Simulation summary

HSE06 predicts that Au₂PtZr in Pmmn, No. 59 has a calculated band gap of 0.00 eV.
r2SCAN+rVV10 gives MgCs₂S₃ in P1̄, No. 2 a net moment of 0.00 μB/atom.
r2SCAN predicts that the (001) surface of NiBa₄O₅ in Immm, No. 71 (remark: on (001), next to Ba and O) has a barrier to splitting gaseous H2 in r2SCAN of 0.05 eV, a barrier to splitting adsorbed H2 in r2SCAN of 0.15 eV, a transition-state energy for splitting H2 in r2SCAN of 0.05 eV and an energy of H2's fragments side by side in r2SCAN of -0.02 eV.
r2SCAN gives Sr3Ru2O9 in R-3m a bulk modulus of 122 GPa.
r2SCAN+rVV10 predicts that Li5RhPd4In6 in F-43m has a net moment of 0.00 μB/atom.
r2SCAN+rVV10 predicts that the (001) surface of GaHgS₂Cl in I4̄2d, No. 122 has a semilocal electron affinity of 5.45 eV and a semilocal ionisation energy of 7.29 eV.
HSE06 predicts that Gd7Cu16TaO32 in C2 has a volume of 11.0 Å³/atom.
r2SCAN predicts that the (100) surface of Sc2TaPd9 in P4/mmm has a surface energy of 2.03 J/m2.
r2SCAN+rVV10 gives the (0001) surface of CuGeAsTe in R3m a surface energy of 0.59 J/m2.
r2SCAN+U gives WMn₂O₆ in P4₂/mnm, No. 136 a volume of 10.8 Å³/atom.
G0W0 with the Bethe-Salpeter equation (from r2SCAN) gives MgCs₂Te₂ in P4₂/mcm, No. 132 a calculated optical gap by G0W0 and the Bethe-Salpeter equation of 3.59 eV, an energy of the lowest direct exciton by G0W0 and the Bethe-Salpeter equation of 3.59 eV and a calculated binding energy of the exciton that the optical gap counts of 0.29 eV.
r2SCAN+rVV10 gives the (0001) surface of Ac₃CsSb₂Te₂ in R3̄m, No. 166 (remark: may be polar) a surface energy of 0.76 J/m2.